Calculated properties

With PBEsol+D3(BJ), we obtain for ordered Sr₀.₅Ca₀.₅ in P4/mmm, tetragonal a density of states within about 0.4 eV of the Fermi energy of 1.214 states/eV per atom, a direction-averaged ωp of 1.822 eV, an unscreened plasma energy in the basal plane of 1.860 eV, a Drude plasma energy ħω_p along the c axis of 1.743 eV, a directionally averaged resistivity–mean free path product of 31.18 10⁻¹⁶ Ω m² and an ab-plane ρ × λ of 30.63 10⁻¹⁶ Ω m². With DFT-PBEsol, we obtain for a neutral Ti vacancy in BaSrTi2O6 in Pm (30-atom cell) a calculated largest energy gap near the Fermi level of 1.711 eV and a calculated gap between the highest occupied and lowest unoccupied levels of 0.000 eV. In experiments on Ba0.5Sr0.5TiO3 (alloy, Pm-3m), the optical gap is 3.96 eV (film). Calculations on substitutional As on the Te site (As_Te) (site 3 of 4) in ordered W₀.₇₅Mo₀.₂₅SeTe in Pm, monoclinic (1-in-8 replacement) with rVV10 yield a ΔE_sub of 0.46 eV. Calculations on a two-dimensional (2D) nanosheet of GeBiSbTe₄ with DFT-PBE yield an electron affinity χ of 4.18 eV. With MACE-MPA-0 (machine-learned potential), we obtain for BaAg2GeSe4 in I222 a polycrystalline shear modulus in the Voigt-Reuss-Hill approximation of 12.95 GPa, a Hill-averaged Young's modulus of 33.89 GPa, a Poisson's ratio from the Hill-averaged bulk and shear moduli of 0.309, a polycrystalline longitudinal sound velocity of 2.895 km/s, a S-wave velocity of the polycrystalline material of 1.522 km/s and a Debye temperature from elastic wave velocities of 167.8 K. Calculations on the (112̄0) CsCd₄P₃ surface in R3̄m, rhombohedral (film 8.7 angstroms in thickness) with DFT-PBEsol yield a surface energy of 0.44 J/m2. Calculations on the (010) Sc₂InN₃ surface in Immm, orthorhombic (film 6.8 angstroms in thickness) with DFT-PBEsol yield an ionisation energy of 4.09 eV. With DFT-r2SCAN, we obtain for substitutional Li on the Be site (Li_Be) (site 3 of 3) in Be₃Te₂S in Cc, monoclinic (1-in-18 replacement) a ΔE_sub of 0.24 eV. Calculations on Hf₄CN in Cmmm, orthorhombic with DFT-PBEsol yield a compression modulus of 201 GPa. Calculations on a two-dimensional (2D) nanosheet of ordered W₀.₂₅Mo₀.₇₅S₂ in Pm, monoclinic (thickness of 2 layers) with DFT-r2SCAN (remark: doubtful) yield an electron affinity χ of 4.14 eV. Calculations on In3GaSb4 in Cm with PET-MAD-S 1.6 (machine-learned potential) yield a volume per atom of 33.4 Å^3/atom. Calculations on the (110) CsLi₂Cl₃ surface in Cmcm, orthorhombic (film 21.9 angstroms in thickness) with MS2 (remark: doubtful: it includes the strain energy of another functional's geometry) yield a surface energy of 0.09 J/m2.